Calculated properties

Crystal; Symmetry; Theory; Energy of formation [eV/atom]
LaPt4Sn2; I4/mcm; r2SCAN meta-GGA; -0.77
Sc₂Cr₄Cu₃C₃; C2/c; r2SCAN meta-GGA; -0.19